Simulation summary

r²SCAN gives SnAgCaSr [F4̄3m] (remark: elastically unstable) a ρ_calc of 5.09 g/cm3. r2SCAN+U predicts that MnP₄O₁₁ [P2₁/c] has a ρ_calc of 2.68 g/cm3. r2SCAN+rVV10 predicts that Co₂La₂Si [R3̄m] (remark: elastically unstable) has a ρ_calc of 6.26 g/cm3. r2SCAN+U gives Ra₂Cu₂Cm₂Ti₂O₁₁ [P4/mmm] a ρ_calc of 8.99 g/cm3, a net magnetisation of 0.00 μB per formula unit and an E_form (SOC) of -2.845 eV per atom. r²SCAN gives V₂Ag₂O₇ [C2/m] a ρ_calc of 4.73 g/cm3. r2SCAN+rVV10 predicts that FeLa [Fmmm] (remark: elastically unstable) has a ρ_calc of 6.20 g/cm3. r²SCAN predicts that TiZrBa₂S₆ [R3̄m] has a ρ_calc of 4.13 g/cm3. r²SCAN gives PdCuLa₂O₆ [R3̄] a ρ_calc of 7.41 g/cm3. r²SCAN predicts that Ni₂NpGe₂ [I4/mmm] has a ρ_calc of 10.3 g/cm3. r2SCAN+rVV10 predicts that SnBa₆O₂ [C2/m] (remark: elastically unstable) has a ρ_calc of 4.39 g/cm3. r2SCAN+rVV10 gives C₇H₁₁CuI₂N₂ [C2/m] a ρ_calc of 2.73 g/cm3. r2SCAN+rVV10 gives WO₂Cl₂ (tungsten dichloride dioxide) [Pmc2₁] (remark: elastically unstable) a ρ_calc of 4.05 g/cm3. Measurements on WO2Cl2 (Immm) find a density of 4.586 g/cm³. r²SCAN gives Pd₃Ba₅ [C2/m] a ρ_calc of 5.67 g/cm3. r²SCAN predicts that Cu₂SrF₁₁ [I4/mcm] has a ρ_calc of 3.35 g/cm3. r²SCAN predicts that Ag5In4 [P-1] has a ρ_calc of 9.19 g/cm3. r2SCAN+rVV10 predicts that AsTe2 [P-3m1] (remark: elastically unstable) has a ρ_calc of 6.63 g/cm3.